Calculated properties

Si (elemental silicon), Al–vacancy defect pair (Al_Si–Va_Si), charge -1, spin 1, about D3d symmetry, nucleus: Si with 3 Si at 2.35 to 2.41 Å and 1 Al at 2.76 Å, with the most spin, mean of 6 alike by r2SCAN on HSE06 geometries (remark: the ground state is unsure; the isotropic part lacks core polarization) -> ²⁹Si isotropic hf coupling (A_xx + A_yy + A_zz)/3 -88.9 MHz, A_dip(²⁹Si) (A∥ = A_iso + 2A_dip) -9.80 MHz